First-principles data

Calculations on GaAl in Cm with hybrid DFT (HSE06) (remark: doubtful: the cell and its end members may not have kept one structure) yield a ΔH_mix from the R-3m end members Ga and Al of -29.70 meV per atom.